DFT results

Si(100)(2×1) with two H atoms per dimer (one on each Si), etch step (*Si)2(*SiH)CF + HF(g) → (*Si)(*SiH)CHF + *SiF (HF breaking the C-Si back bond; C in place of the reacting Si atom), 1.18 nm² cell; HSE06-D3(BJ)//r2SCAN+rVV10 (remark: not checked against measurements); reactant adsorption energy (negative if bound): -0.33 eV; reaction energy from separated reactants to product: -0.80 eV
hydroxylated α-cristobalite SiO2(101) with 4.9 single silanols per nm², reaction O-SiMe3* + Al2Me6 → O-Al2Me5* + SiMe4 (inhibitor's displacement; following O-H* + SiMe3(NMe2) → O-SiMe3* + HNMe2; the grafted Si is bonded to one O of the surface), 1.63 nm² cell; r2SCAN+rVV10 (remark: not checked against measurements); adsorption energy before reaction (negative if bound): -0.80 eV; reaction energy from separated reactants to separated products: -0.44 eV; energy of reaction from isolated reactants to isolated products, at the best site identified: -0.74 eV; reaction energy excluding product desorption (separated reactants to adsorbed products): -0.93 eV; energy cost of desorbing the gaseous product from the surface: 0.50 eV